Calculated properties

Compound, Case, Method, Remark, "Energy of the reaction end point, taking the isolated charge-neutral passivated site plus HCl(g) as zero [eV]"
Si dangling bond back-bonded to two Si and one O near the Al₂O₃/Si(001) interface, "0.6 Å into the Si from interface 1, the upper (001) face of Si against Al2O3, total charge 0, reaction: among the atoms of Si-H + HCl, a step that breaks Si-H and O-H and forms Si-Cl, Al-O and H-H", HISS, one path at one site in one model; the products have a lower arrangement; not checked against measurements, 0.71